DFT results

Calculations on Cd₂AgAl (F4̄3m) with PET-MAD-S 1.6 (machine-learned potential) yield a formation energy of 0.13 eV per atom.

Calculations on MnCo₂ (P3̄m1) with MACE-MPA-0 (machine-learned potential) yield a formation energy of 0.05 eV per atom.

With PBE, we obtain for K₃RbSeS₄ (R3m) a formation energy of -0.69 eV per atom.

With PBEsol, we obtain for ordered Mg₀.₅Zn₀.₅O (P3m1) a formation energy of -2.10 eV per atom.

Calculations on ordered Ga₀.₅Al₁.₅O₃ (R3̄) with SevenNet-l3i5 (machine-learned potential) yield a formation energy of -2.64 eV per atom.

With PBEsol, we obtain for Ta2NbN3 (Pmc21) (remark: doubtful: it includes the strain energy of another functional's geometry) a formation energy of -1.36 eV per atom.

With LAK, we obtain for SrCd₂As₂ (P3̄m1) (remark: doubtful: it includes the strain energy of another functional's geometry) a formation energy of -0.72 eV per atom.

Calculations on ReTe₂ (P3̄m1) with MACE-MPA-0 (machine-learned potential) (remark: doubtful: it includes the strain energy of another functional's geometry) yield a formation energy of 0.28 eV per atom.

In experiments on Mg3Sb2 (P-3m1), the formation enthalpy is -71.7 kcal/mol (298 K). With PBEsol, we obtain for alpha-Mg₃Sb₂ a formation energy of -0.38 eV per atom.

Calculations on ordered AlP₀.₇₅As₀.₂₅ (Amm2) with PET-OMat-S (machine-learned potential) yield a formation energy of -0.59 eV per atom.

Calculations on Ti₂PdCu (Pmm2) with PBEsol yield a formation energy of -0.32 eV per atom.

Calculations on Ga₂Al₂N₃Sb (Pm) with PBEsol yield a formation energy of -0.48 eV per atom.

Calculations on PdPtGeSi (P4mm) with AM05 (remark: doubtful: it includes the strain energy of another functional's geometry) yield a formation energy of -0.53 eV per atom.

Calculations on SnSi₅C₄Ge₂ (P3m1) with r²SCAN (remark: doubtful: it includes the strain energy of another functional's geometry) yield a formation energy of 0.32 eV per atom.

With rev-vdW-DF2, we obtain for Ge₂Ga₂Te₅ (P3̄m1) a formation energy of -0.13 eV per atom.

Calculations on ordered NiGe₀.₂₅Si₀.₇₅ (Pmc2₁) with rSCAN (remark: doubtful: it includes the strain energy of another functional's geometry) yield a formation energy of -0.41 eV per atom.